DFT results

crystal & symmetry & system & method & remark & result \\
\hline
Co2OsAl3 & P-3m1 & - & r²SCAN & - & V/N 12.1 Å³/atom \\
In4Sn3Ta3S20 & P1 & - & r²SCAN & - & net spin moment 0.00 μ_B/atom \\
Ga$_{2}$SeS & P-3m1 & - & r2SCAN+rVV10 & - & formation enthalpy -0.71 eV atom⁻¹ \\
Mg4(SO4)3(SeO4) & P-4m2 & - & r²SCAN & - & ρ 3.48 g/cc; energy relative to the most stable decomposition products 77 meV atom⁻¹; crystal binding energy relative to isolated atoms 4.56 eV atom⁻¹ \\
(211)-oriented Sc$_{5}$Se$_{2}$S$_{6}$ surface & P4$_{3}$32 & - & r2SCAN+rVV10 & - & WF 6.42 eV \\
CuAu$_{7}$ & I4/mmm & - & r²SCAN & - & bulk modulus B$_{0}$ 154 GPa \\
(10-10)-oriented Fe$_{6}$Ga surface & R-3m & - & r²SCAN & - & WF 4.09 eV \\
AsTe2 & C2 & - & r2SCAN+rVV10 & - & V/N 31.9 Å³/atom \\
(0001)-oriented Pb$_{3}$Ta$_{2}$S$_{4}$ surface & R-3m & - & vdW-DF3-opt2 & - & surface energy per unit area 0.45 J/m² \\
Mg$_{2}$In$_{12}$Sn$_{10}$PTe$_{23}$ & Imm2 & - & r²SCAN & - & bulk modulus B$_{0}$ 43 GPa \\
Ta$_{13}$C$_{12}$Sb & R-3m & - & r²SCAN & - & net spin moment 0.00 μ_B/atom \\
(0001)-oriented Hf$_{6}$C$_{5}$As$_{2}$ surface & R-3m & - & r2SCAN+rVV10 & - & surface energy per unit area 0.20 J/m² \\
Mg$_{2}$ZnO$_{3}$ & Immm & - & HSE & - & theoretical bandgap 4.76 eV \\
AgInSi$_{2}$O$_{6}$ & C2/c & - & r²SCAN & - & ρ 5.21 g/cc; energy relative to the most stable decomposition products 17 meV atom⁻¹; crystal binding energy relative to isolated atoms 5.46 eV atom⁻¹ \\
CdIn$_{2}$Sn$_{2}$Se$_{2}$S$_{6}$ & Imm2 & point defect $\mathrm{Ag_{i}}$ & r2SCAN+rVV10 & may include the filling of a band & binding energy E$_{b}$ of one inserted Ag atom -0.07 eV \\
(11-22)-oriented Na$_{2}$Te surface & P6$_{3}$/mmc & against: water & DD-RSH-CAM, as a correction to r2SCAN+rVV10 & - & ionization energy (IE) calculated with the DD-RSH-CAM hybrid functional 5.67 eV; EA (DD-RSH-CAM) 2.17 eV \\
Be$_{2}$NiAl$_{2}$GeO$_{8}$ & Pmc2$_{1}$ & - & r2SCAN+U & - & largest atomic magnetic moment 1.70 Bohr magnetons; saturation magnetic polarisation J$_{s}$ 0.00 T; FM stabilisation energy against the most favourable competing order -2 meV per magnetic atom \\
Ag8V7MoF48 & C2/m & - & HSE & - & theoretical bandgap 0.16 eV \\
Ba$_{2}$MgGe$_{2}$ & P4/mbm & - & r2SCANh & - & formation enthalpy -0.48 eV atom⁻¹ \\
MgFe$_{5}$O$_{9}$ & P-1 & - & r2SCAN+U & - & bulk modulus B$_{0}$ 193 GPa \\
HfAu$_{3}$ & I4/mmm & - & r²SCAN & - & bulk modulus B$_{0}$ 168 GPa \\
Zr3O & R-3 & - & r²SCAN & - & ρ 6.67 g/cc; energy relative to the most stable decomposition products 23 meV atom⁻¹; crystal binding energy relative to isolated atoms 6.48 eV atom⁻¹; total density of states (TDOS) at E$_{F}$ 0.30 per eV per atom \\
MgNi & Fd-3m & - & r²SCAN & the magnetic order is undecided & largest atomic magnetic moment 0.23 Bohr magnetons; saturation magnetic polarisation J$_{s}$ 0.00 T; spin polarization ratio at the Fermi energy (absolute value) 0.00 %; FM stabilisation energy against the most favourable competing order 0.0 meV per magnetic atom \\
CeMoO$_{4}$Cl & C2/m & - & r²SCAN & - & bulk modulus B$_{0}$ 65 GPa \\
LiZr$_{2}$O$_{2}$N & P-3m1 & - & r²SCAN & - & ρ 5.80 g/cc; energy relative to the most stable decomposition products 69 meV atom⁻¹; crystal binding energy relative to isolated atoms 6.45 eV atom⁻¹; total density of states (TDOS) at E$_{F}$ 0.21 per eV per atom \\
(22-1)-oriented ScTi$_{5}$N$_{4}$ surface & P-1 & - & GGA-PBEsol & - & WF 3.25 eV \\
(0001)-oriented Ho$_{2}$ScHfB$_{8}$ surface & P6/mmm & - & GGA-PBEsol & - & surface energy per unit area 2.97 J/m² \\
(310)-oriented Na$_{2}$Sr$_{2}$(O$_{2}$)$_{3}$ surface & I2$_{1}$3 & - & r²SCAN & may be polar & surface energy per unit area 0.74 J/m² \\
ScPt$_{9}$In$_{4}$ & P6$_{3}$/mmc & - & r²SCAN & - & V/N 17.9 Å³/atom \\
NaOH·H$_{2}$O & Pbca & - & r2SCAN+rVV10 & - & V/N 8.5 Å³/atom \\
KBa$_{3}$Hf$_{2}$TaO$_{10}$ & P4/mmm & - & r²SCAN & - & V/N 15.1 Å³/atom \\
PtPb$_{2}$Bi$_{2}$ & P4bm & - & r2SCAN+rVV10 & with spin-orbit coupling & energy relative to the most stable decomposition products 34 meV atom⁻¹ \\